Computed values

We ran LDA on CrPt₄Ni₃ [#139] and found that its magnetization M is 0.37 μB/atom.
When Sn₄S₃Te [#38] (+0.8% isotropic strain within the (100) plane) is calculated with r2SCAN, the first-shell S bond distance (max.) is 3.364 angstrom.
When Au₃In₃S₃Te₂Se [#8] is calculated with PBEsol, the volume is 27.6 Å³ per atom.
We ran r2SCAN+D3(BJ) on ScInSeTe₂ [#166] and found that its E_f is -0.99 eV atom⁻¹.
When YNiMn [#51] is calculated with PBEsol+DMFT, the maximum long-time d-shell magnetic moment in the paramagnetic phase is 0.977 Bohr magnetons, the largest instantaneous d-electron local moment is 2.235 Bohr magnetons and the quasi-particle mass in units of the bare band mass is 1.841.
We ran LDA on tungsten diarsenide (WAs₂) [#12] and found that its volume is 16.4 Å³ per atom.
We ran HSE06 on 6H-zinc sulfide and found that its length of lattice vector a is 3.833 angstrom, its cell parameter along the c axis is 18.80 angstrom, its mass density is 4.061 g/cm³, its mean nearest-neighbour (NN) spacing is 2.347 angstrom, its distance from sulfur to the closest atom in its first coordination shell is 2.347 angstrom and its first-shell S bond distance (max.) is 2.352 angstrom. Measurements on it find a = 3.82, c = 18.71 Å (6H) and a density of 4.099 g/cm³ (6H).
We ran PBEsol on lithium phosphate (Li₃PO₄) [#121] and found that its wavenumber of the lowest-lying optical phonon at the Brillouin zone centre (negative if imaginary) is 241.5 1/cm, its average high-frequency dielectric constant is 2.590, its long-wavelength index of refraction (isotropic average) is 1.609 and its birefringence (n_e − n_o) is 0.006. In experiments on Li3PO4 (lithiophosphate, Pmn21), the refractive index is 1.557 (at 589 nm, middle principal value).